compound  space group  case  theory  remark  substitutional energy [eV]
SrAgZnSi$_{2}$  I$\bar{4}$m2  indium on the zinc site, 1 in 5  r2SCAN+rVV10  -  0.3
ε-Fe$_{5}$Al$_{8}$  -  ruthenium on the iron site (13-fold site), 1 in 10  HSE  -  -1.8
Ag$_{2}$CO$_{3}$  P2$_{1}$/m  selenium on the carbon site, 1 in 6  BEEF-vdW  doubtful: it includes the strain energy of another functional's geometry  2.0
Fe$_{4}$PtNi$_{3}$  P4/mmm  palladium on the nickel site (site 1 of 3), 1 in 12  r²SCAN  -  0.1